Computed values

Formula  System  Theory  Remark  TS energy vs. gas-phase reactant [eV]
N₂H₄* → NH₂NH* + H* step on the (0001) facet of Ru precovered with 1.3 hfac per nm²  1.59 nm² cell, hfac: hexafluoroacetylacetonate  RPBE//rev-vdW-DF2  any barrier to entering the layer is left out  -0.18
reaction Rh(CH2CHCHCH2)(Cp)* → Rh(CH2CHCHCH)(Cp)* + H* on Rh(111) precovered with 1.9 (Cp) per nm²  supercell area of 1.57 nm²  optB88-vdW//rev-vdW-DF2  the same calculation in rev-vdW-DF2 missed its lab check on clean surfaces' barriers  -0.90